DFT results

Crystal  Space group  System  Method  Remark  Result
ordered Sc1.5In1.5NOF10  P1, No. 1  start: r²SCAN  GW (G₀W₀@r²SCAN)  -  calculated bandgap energy 7.3 eV
ordered Zr0.5Ti0.5Mn  Fm-3m, No. 225  (331) slab  r2SCAN  perhaps lowered by a distortion  E_surf 1.5 J m-2
TiNbMn3Al  P63mc  double counting: fixed, bands: r2scan, kelvin: 600  r²SCAN+DMFT at 600 K with a fixed double counting, paramagnetic  -  Eg (DMFT, paramagnetic) 0.0 eV; largest persistent on-site moment along one axis in the paramagnetic DMFT solution 0.72 μ_B; largest single-axis instantaneous local moment from dynamical mean-field theory 2.14 μ_B
Y3B  Pnma, No. 62  -  r2SCAN  -  E_form -0.1 eV atom⁻¹
Ba2SmMgN3  Cm, No. 8  -  r2SCAN  4f levels left out  calculated minimum vertical gap between the valence and conduction bands 1.99 eV
MnFeF5  C2/c, No. 15  double counting: following, kelvin: 600  PBEsol+DMFT at 600 K  -  spectral weight on magnetic ions normalised to the total at the poorer edge of the DMFT energy gap, assigned 0 if there is no gap or a broad band sets it 25 %
Ti2O3  Cmcm  -  r²SCAN+U  -  largest site-resolved magnetic moment 0.62 μ_B; magnetization 0.00 T
CoSn2O6  P-1, No. 2  -  r²SCAN+U+rVV10  -  volume per atom 11 Å³ per atom
Na2Ti2NbTe5  Pmm2, No. 25  -  r2SCAN  -  decomposition energy ΔEd (compound minus competing phases) 48 meV/atom; electronic DOS g(EF) 0.21 per eV per atom
CdSn2As2  I4_1/amd, No. 141  (116) slab  r²SCAN+rVV10  -  E_vac − EF 4.8 eV
FeScW2O6F6  R3  -  r²SCAN+U+rVV10  -  G 44 GPa; elastic modulus 90 GPa
Ag2CdSnSe4  P-42m, No. 111  -  r2SCAN  -  volume per atom 28 Å³ per atom